Computed values

Within r²SCAN, Sc2TeS [R3m] is found to have a density of states N(E) averaged over approximately E_F ± 0.4 eV of 0.354 states/eV per atom.
sphalerite zinc monoselenide was studied in LDA, where its electron effective mass equals 0.08 m_e. Measurements on it find an electron mass of 0.14 m_e (zincblende, 300 K).